| Crystal | Case | Method | Remark | Result |
|---|---|---|---|---|
| sinoite (disilicon dinitride oxide) | N monovacancy, charge 0, spin 1/2, about C1 symmetry | HSE | a lower, rearranged state exists; the state is in doubt | net spin on all the N atoms 0.18 electrons; net spin on all the O atoms 0.09 electrons; net spin on all the Si atoms 0.72 electrons |
| β-silicon nitride | Ti dopant on a Si site, charge -2, spin 1, about Cs symmetry | HSE | - | net spin on all the N atoms 0.31 electrons; net spin on all the Si atoms 0.22 electrons; net spin on all the Ti atoms 1.47 electrons |